Computed values

Within WC, HfO₄Zr (space group P2₁/m, no. 11) (biaxial ε∥ = -1.5%, (010) plane) (remark: doubtful: the differences between the cells may be largely numerical noise or rounding) is found to have a hole mass (harmonic mean over directions) of 1.171 m_e.
BiMgO₅V (space group P2₁/c, no. 14) was studied in DFT (PBEsol) (remark: doubtful), where its hole mass (harmonic mean over directions) equals 3.636 m_e.